First-principles data

crystal & case & theory & remark & smallest bond length d(Zr–N) [Å] & largest bond length d(Zr–N) [Å] & closest Zr–O contact distance to the surface [Å] & longest Zr–O bond length to the surface [Å] & vertical offset Δz from the highest non-H atom of the pre-adsorption surface [Å] \\
\hline
hydroxyl-covered anatase TiO$_{2}$(001) with a terminal OH density of 4.7 × 10¹⁴ cm⁻² & Zr atom (in C8H26N4Zr; bonded to 4 N, and to 2 O of the surface) of reacted Zr(NMe2)4 (turned into C8H26N4Zr (with H2 from the slab, on O)), coverage 0.78 per nm² & r²SCAN+rVV10 & the real surface's full reconstruction is left out; other products may be lower & 2.07 & 2.41 & 2.05 & 2.37 & 1.7 \\